Simulation summary

- PtBa4P (P2/m, No. 10), (010) plane strained biaxially by -1%: DFT-LDA density of states N(E) averaged over approximately E_F ± 0.2 eV 0.692 states/eV per atom
- PdLi2Sb (F-43m, No. 216): LDA (VWN) density of states N(E) averaged over approximately E_F ± 0.2 eV 0.310 states/eV per atom, ⟨v_F⟩ 8.122 10⁵ m/s
- Ga2NbTa2 (P4/mbm, No. 127): MS-PBEl density of states N(E) averaged over approximately E_F ± 0.2 eV 0.332 states/eV per atom
- SnAg (Cmcm, No. 63): DFT-LDA density of states N(E) averaged over approximately E_F ± 0.2 eV 0.379 states/eV per atom, ⟨v_F⟩ 10.00 10⁵ m/s
- NbV2C (Cmcm): HSE06 hybrid DFT density of states N(E) averaged over approximately E_F ± 0.2 eV 0.281 states/eV per atom
- Co2Nb (Immm, No. 71): SOGGA density of states N(E) averaged over approximately E_F ± 0.2 eV 1.345 states/eV per atom, ⟨v_F⟩ 2.424 10⁵ m/s, spin polarisation of the electronic states near the Fermi level -40.73 %, maximum site-projected spin moment 0.844 μB
- Pd3Zn (Pm-3m): r²SCAN-L density of states N(E) averaged over approximately E_F ± 0.2 eV 1.066 states/eV per atom, ⟨v_F⟩ 3.459 10⁵ m/s
- A15 V3Sb: r2SCAN meta-GGA (remark: doubtful: the average over energy may be far from the value at the Fermi level itself, and can even change the other way) density of states N(E) averaged over approximately E_F ± 0.2 eV 0.497 states/eV per atom
- HgSbP (Cm), +1.6% uniaxial strain along [010], other dimensions held: HSE06+D3(BJ) density of states N(E) averaged over approximately E_F ± 0.2 eV 0.048 states/eV per atom
- Ga2B2N2SbAs (Cm, No. 8): HSE06 hybrid DFT density of states N(E) averaged over approximately E_F ± 0.2 eV 0.043 states/eV per atom
- Ga2CuCaSi (Imm2, No. 44): DFT-LDA density of states N(E) averaged over approximately E_F ± 0.2 eV 0.202 states/eV per atom
- GaRu2Ge (Fm-3m, No. 225): r2SCAN meta-GGA density of states N(E) averaged over approximately E_F ± 0.2 eV 0.510 states/eV per atom, ⟨v_F⟩ 5.421 10⁵ m/s